DFT results

(101̄0) Ga₃Al₂SbN₃As₃ surface (P31m), 15.4 Å thin film / HSEsol (remark: doubtful: the cells may differ in a second way, such as a distortion that only some of them made, so their differences needn't come from the stated change) / calculated energy gap: 0.64 eV